First-principles data

zirconium nitride fluoride (#14) | r2SCAN meta-GGA | density 5.43 g/cm³ | energy above competing phases -100 meV/atom | cohesive energy 6.61 eV/atom
ThMgIn2 (P4/mmm) | r2SCAN meta-GGA | volume 26 Å³/atom
YNaI4 (#10) | r2SCAN meta-GGA | volume 42 Å³/atom
WVAsP (#31) | r2SCAN+rVV10 | bulk modulus 165 GPa
OsY8Si7O28 (#8) | revTPSS | net magnetic moment 0.0 μB/atom
Al9Co2(101) slab (#14), without spin polarization | r2SCAN meta-GGA | surface energy 1.5 J/m2
Ba2DyCu3O7 (Pmmm) | r2SCAN meta-GGA | density 7.16 g/cm³ | energy above competing phases 9 meV/atom | states at Fermi level 0.19 per eV per atom
SnZr3N2(10-10) slab (#194) | RPBE (remark: on (10−10), next to Sn and Zr) | barrier to splitting adsorbed N2 in RPBE 1.92 eV | barrier to splitting gaseous N2 in RPBE 1.35 eV | transition-state energy for splitting N2 in RPBE 1.353 eV